Simulation summary

[r2SCAN meta-GGA] Al₅NiRu₄ (C2/m, No. 12), -1.5% strain applied along the [010] axis: longest Al–neighbour distance in the first coordination sphere = 3.039 Å, strain averaged over the two transverse directions = 0.393 %
[PBEsol+DMFT] MnTi₄Se₈ (R3̄m, No. 166): largest paramagnetic-state d-shell local moment at long times = 4.278 μ_B, largest instantaneous d-shell magnetic moment = 4.343 μ_B